DFT results

La$_{5}$Sn$_{3}$N (C2/m) was studied in r2SCAN, where its E$_{f}$ equals -1.1 eV atom⁻¹.
La2Ir3PtGa4 (P-4m2) was studied in r2SCAN, where its E$_{f}$ equals -0.9 eV atom⁻¹.
KLaP$_{2}$Se$_{6}$ (P2$_{1}$/c) was studied in r²SCAN+rVV10, where its E$_{f}$ equals -1.0 eV atom⁻¹.
Within r2SCAN, MgHfPt2 (Cmcm) is found to have an E$_{f}$ of -1.0 eV atom⁻¹.
K$_{6}$MgTe$_{4}$ (P6$_{3}$mc) was studied in r²SCAN+rVV10, where its E$_{f}$ equals -1.2 eV atom⁻¹.
monoclinic palladium uranium sulfide (PdUS₄) (P2/m) was studied in r²SCAN+rVV10, where its E$_{f}$ equals -0.9 eV atom⁻¹.
Cs$_{2}$NbBr$_{5}$Cl (I4mm) was studied in r²SCAN+rVV10, where its E$_{f}$ equals -1.7 eV atom⁻¹.
Within r2SCAN, ScNbPt$_{6}$ (P4/mmm) is found to have an E$_{f}$ of -0.9 eV atom⁻¹.